Simulation summary

oxygen vacancy in amorphous InGaZnO4 (168-atom cell, configuration 6, Fermi energy at the conduction band edge, ½O2 reference) was studied in r²SCAN (remark: a learned potential made the glass; not checked against measurements), where its E_form,min + E_mig (long-range), charge +2 equals 3.44 eV.